Computed values

heavily silicon-doped BAs (F-43m, 1.1×10²¹ dopant atoms/cm³ on 3.12% of the arsenic sites), periodically doped with neutral impurities, r2SCAN cell parameters from before doping by r2SCAN (remark: not checked against measurements) => SOC correction to EV − EF in a rigid-band model of the pristine host at equal hole density 0.064 eV
amorphous Ga-Zn oxide (Ga:Zn = 5:1), Ga atom (bonded to 4 O; 2.90 Å from the defect) at interstitial H (charge +1; as a hydroxyl; nearest metals Ga at 2.4 Å, Ga at 2.5 Å, Ga at 2.9 Å, Ga at 3.0 Å and Ga at 3.0 Å) by LAK on r²SCAN geometries (remark: such values missed their lab check; a learned potential made the glass) => C_Q(⁷¹Ga) -15.0 MHz